Simulation summary

formula; space group; theory; remark; energy of mixing from HfZrCoSi2 and HfZrRuSi2 in the C2/m structure [meV/atom]
Hf2Zr2CoRuSi4; Cm, #8; mBEEF; doubtful: it includes the strain energy of another functional's geometry; 9.958